[ωB97X-D3(BJ)] the gas-phase reaction WF6 + Si(OOH)(OSiH3)3 → W(OOSi(OSiH3)3)F5 + HF, second reactant: a molecular model of a hydroperoxide; surface modeled: silica: molar activation entropy from infinitely separated reactants along the singlet reaction path at 1 bar and 298 K = -188.9 J/(mol K), ΔZPE‡ (singlet, relative to separated reactants) = -1.9 kJ/mol
[ωB97X-D3(BJ)] vapor-phase ligand metathesis of CuCl with SiH2I2 giving CuI and SiH2ClI: molar activation entropy from infinitely separated reactants along the singlet reaction path at 1 bar and 298 K = -148.2 J/(mol K), ΔZPE‡ (singlet, relative to separated reactants) = 1.9 kJ/mol
[ωB97X-D3(BJ)] the gas-phase reaction Si(CH3)3(OCH3) + Si(NH2)4 → Si(CH3)3(NH2) + Si(NH2)3(OCH3), second reactant: a molecular model of an amino group; surface modeled: silicon nitride: molar activation entropy from infinitely separated reactants along the singlet reaction path at 1 bar and 298 K = -213.3 J/(mol K), ΔZPE‡ (singlet, relative to separated reactants) = 13.4 kJ/mol
[ωB97X-D3(BJ)] gas-phase reaction Hf(CH3O)3Cp + SiH(NH2)3 → HfH(CH3O)2Cp + Si(NH2)3(OCH3), second reactant: a molecular model of a hydride on nitride; surface modeled: silicon nitride (remark: another of the model's groups binds in the highest saddle, which may lie too low): molar activation entropy from infinitely separated reactants along the singlet reaction path at 1 bar and 298 K = -239.8 J/(mol K), ΔZPE‡ (singlet, relative to separated reactants) = 13.6 kJ/mol
[ωB97X-D3(BJ)] vapor-phase ligand metathesis of AlH(CH3)2 with BCl3 giving AlH(CH3)Cl and BCl2CH3: molar activation entropy from infinitely separated reactants along the singlet reaction path at 1 bar and 298 K = -176.8 J/(mol K), ΔZPE‡ (singlet, relative to separated reactants) = 6.2 kJ/mol
[ωB97X-D3(BJ)] formation of W(SiH3O)2Cl2 from WO2Cl2 and Si2H6 via gas-phase addition (remark: spin-contaminated): molar activation entropy from infinitely separated reactants along the singlet reaction path at 1 bar and 298 K = -163.4 J/(mol K), ΔZPE‡ (singlet, relative to separated reactants) = 2.6 kJ/mol
[ωB97X-D3(BJ)] gas-phase reaction RuO4 + SiH(OSiH3)3 → RuO2(OSi(OSiH3)3)(OH), second reactant: a molecular model of a hydride; surface modeled: silica: molar activation entropy from infinitely separated reactants along the singlet reaction path at 1 bar and 298 K = -152.6 J/(mol K), ΔZPE‡ (singlet, relative to separated reactants) = -3.0 kJ/mol
[ωB97X-D3(BJ)] gas-phase reaction MoH2Cp2 + SiH3OH → MoH(OSiH3)Cp2 + H2, second reactant: a molecular model of a lone silanol, in its smallest model; surface modeled: silica: molar activation entropy from infinitely separated reactants along the singlet reaction path at 1 bar and 298 K = -157.3 J/(mol K), ΔZPE‡ (singlet, relative to separated reactants) = -8.3 kJ/mol